First-principles data

When a substitutional Zn impurity at the Al site (next to 2 Co and 6 Ru) in Al3CoRu2 [Fmmm, No. 69] (1 out of 12) is calculated with HSE06 hybrid DFT, the density of electronic states g(E) within roughly 0.4 eV on either side of the Fermi level is 0.371 states/eV per atom. When Ga3Pt2FeU3 [P-6, No. 174] is calculated with SOGGA (remark: doubtful), the magnetic moment is 0.46 μB per atom. When a substitutional Te impurity at the Bi site (site 2 of 2) in BiSrO3 [C2/c, No. 15] (1 out of 8) is calculated with r²SCAN+rVV10, the energy of substitution is -0.85 eV. We ran optB88-vdW on GaAu5Ba2 [I4mm, No. 107] (remark: doubtful: it includes the strain energy of another functional's geometry) and found that its formation energy per atom is -0.60 eV atom⁻¹. When a (0001)-oriented film of Ag2Pt3 (≈12-Å-thick layer) is calculated with r2SCAN meta-GGA, the work function φ is 5.91 eV. When a neutral Ba monovacancy (9-fold site) in Ti2Ba3O6 [I4/mmm, No. 139] (44-atom supercell, referenced to the pure elements) is calculated with SevenNet-0 (machine-learned potential), the energy of formation is 1.17 eV. We ran vdW-DF-cx on a CoScP(010) slab [Pnma, No. 62] (9.3 Å thin film) (remark: doubtful: it includes the strain energy of another functional's geometry) and found that its surface formation energy is 2.41 J/m2. When Sc3AgRh2Ge3 [Amm2] is calculated with r2SCAN meta-GGA, the volumetric mass density is 7.214 g/cc, the average distance from each atom to its closest neighbor is 2.619 Å, the lattice parameter a is 3.929 Å, the cell length b is 11.53 Å, the c-axis lattice parameter is 6.771 Å and the Rh–neighbour distance averaged over the 12 closest atoms is 2.866 Å. When ScO2 [C2/m] is calculated with r2SCAN meta-GGA, the lattice parameter a is 6.569 Å, the cell length b is 3.368 Å and the c-axis lattice parameter is 5.745 Å. When an Al4Ru5Ti(110) slab [P4/mmm, No. 123] (8.5 Å thin film) is calculated with PET-OMAD-S (machine-learned potential), the surface formation energy is 2.42 J/m2. We ran HSE06 hybrid DFT on GaAl7Co2Rh2Ir4 [Cm, No. 8] (intermediate defect pair) (remark: doubtful) and found that its density of electronic states g(E) within roughly 0.4 eV on either side of the Fermi level is 0.265 states/eV per atom. We ran r2SCAN meta-GGA on CuFe2Ti3 [P4/mmm, No. 123] and found that its mean atomic volume is 13.2 Å3/atom.